DFT results

Calculations on Cr(Ti) in rutile TiO2 (net spin 0 μB at charge +2 and 1 μB at charge +1) with DD-r²SCAN (remark: a lower electronic state was found; depends on the cell's size; from an extrapolated curve; such barriers missed their lab check, and real ones can be far lower) yield a classical electron-capture energy barrier from the crossing of the configuration-coordinate curves, initial charge +2 of 1.17 eV.